DFT results

According to DFT-PBEsol, the band of the Si-O stretch of OH bonded to Si (mixed with the bend of OH bonded to Si; motion of the slab's own bonds; 3 modes per cell) at the reacting site before the step Hf-O-H* + ZrCl4 → Hf-O-ZrCl3* + HCl (earlier: HfCl4 binds at O-H and loses Cl as HCl, then H2O replaces the grafted group's Cl with OH, releasing HCl (three times)) on (101) surface of α-cristobalite SiO₂ with 4.9 Q³ silanols/nm² (lateral cell size 1.6 nm²) has an average length of the bonds undergoing the stretching vibration of 1.628 Å. At the r2SCAN+rVV10 level, a parallel-aligned van der Waals bilayer of HfS₂ atop GaS undergoing the AbbA BcA to AbbA CaB sliding transition (site order bottom to top, uppercase = anion, coherently strained layers) (remark: not checked against measurements; the shear stress is rough) shows a peak interlayer shear stress (out of AbbA BcA stacking) of 349 MPa. According to PBE0-D3(BJ), the gas-phase reaction Ta(NtBu)Et3 → Ta(NtBu)HEt2 + C2H4 (remark: not checked against measurements; the saddle lies below the separated products) has a ΔH‡_298K for a single step of 124.7 kJ mol⁻¹ and a molar entropy of activation for one step at 298 K and 1 bar of -23 J/(mol K). At the harmonic transition-state theory on optB88-vdW//rev-vdW-DF2 level, Ta(NH₂)Br₂* decomposition to TaBr₂* and NH₂* over the N-terminated (101̄1) facet of epsilon-TaN (remark: the same calculation in rev-vdW-DF2 missed its lab check on barriers) shows a decadic logarithm of the forward rate coefficient in s⁻¹ at 200 °C of 4.9, a decadic logarithm of the forward rate coefficient in s⁻¹ at 300 °C of 6.3, a decadic logarithm of the forward rate coefficient in s⁻¹ at 400 °C of 7.2 and a base-10 logarithm of the per-site reverse rate constant in s⁻¹ at 300 °C and unit coverages of 4.4. At the DFT-r2SCAN level, an O atom (bonded to 1 In, 1 Ga and 2 Zn; 3.57 Å from the defect) at interstitial H (charge -1; as a hydroxyl; nearest metals Ga at 2.3 Å, Ga at 2.3 Å, Zn at 2.4 Å, Zn at 2.5 Å and In at 3.2 Å) in amorphous InGaZnO₄ quenched at 270 K/ps (remark: such values missed their lab check; a learned potential made the glass; metals trap two of the electrons, and in HSE06 such forms are almost never as stable as charge +1; includes a lasting rearrangement of the glass) shows a ¹⁷O quadrupole coupling constant (C_Q) of 1.59 MHz and an EFG asymmetry parameter η of 0.83. At the DFT-r2SCAN level, the Σ9 (221) twin boundary in B20 CoSi (remark: not checked against measurements) shows a bulk cleavage energy on the grain boundary planes of 4.60 J/m2. At the transition-state theory on rev-vdW-DF2//r2SCAN+rVV10 level, the etch step (*Ge)SiCl3 → *GeCl + SiCl2(g) (SiCl2 leaving; once the site has reacted with 2 Cl2; Ge in place of two of the site's Si neighbours) on Si(100)-(2×1) slab fully Cl-capped at the dimers, one Cl per dimer atom (lateral cell area of 1.18 nm²) (remark: r2SCAN+rVV10 missed its lab check on barriers; includes the strain of a crowded layer) shows a log10 of the first-order rate constant k (s⁻¹) for crossing the barrier at 25 °C of -4.9, a log10 of the first-order rate constant k (s⁻¹) for crossing the barrier at 250 °C of 2.8 and a log10 of the first-order rate constant k (s⁻¹) for crossing the barrier at 600 °C of 7.0. According to optB88-vdW//rev-vdW-DF2, the deposition of TaSi₂(s) from TaF₅(g) and 13/4 Si₃H₈(g), releasing 5/4 SiF₄(g) and 13/2 SiH₄(g) (remark: this method missed its lab check, putting depositions too far uphill) has a reaction energy (electronic) of -2.99 eV, a Gibbs free energy of reaction at 200 °C and 1 bar partial pressure of each gas of -4.31 eV, a Gibbs free energy of reaction at 300 °C and 1 bar partial pressure of each gas of -4.56 eV and a Gibbs free energy of reaction at 400 °C and 1 bar partial pressure of each gas of -4.79 eV. At the DFT-PBEsol level, S-for-Si substitution at the (211) twin boundary in C11b WSi₂ (areal solute density 1/0.85 nm⁻²) (remark: not checked against measurements) shows an energy change on moving the solute from a substitutional site in bulk WSi₂ to the most stable segregation site of -1.24 eV. According to DFT-HSE06, interstitial H near the interface of Al2O3 on GaN(0001) (5.1 Å into the amorphous Al2O3 from interface 1, the Ga face, (0001), of GaN against Al2O3, bonded to 1 O at charge +1, bonded to 1 Al at charge -1) (remark: one site in one model) has a net magnetic moment (spin only) in charge state -1 of 0.00 Bohr magnetons, a H–Al bond length, the shortest bond of the H atom, in charge state -1 of 1.623 Å and an atomic charge of H in the intrinsic atomic orbital basis, charge state -1 of -0.27 e. At the HSE06 on r2SCAN geometries level, an In atom (bonded to 6 O; 2.38 Å from the defect) at an O vacancy (charge +2; the missing O was bonded to 4 In; nearest metals In at 2.2 Å, In at 2.4 Å, In at 2.4 Å, In at 2.4 Å and Zn at 3.6 Å) in amorphous indium gallium zinc oxide with an atomic ratio of In:Ga:Zn = 5:1:3 (remark: such values missed their lab check, which had only other elements; a learned potential made the glass) shows a ¹¹⁵In NMR quadrupolar coupling parameter C_Q of 189 MHz. According to DFT-PBEsol, the (320) surface of W [Im-3m] (unreconstructed, vicinal to (110)) (remark: not checked against measurements) has a γ_surf of 3.92 J/m2. Experiment gives W (Im-3m) a mean surface energy of 2.9 J/m² (crystal-vapor).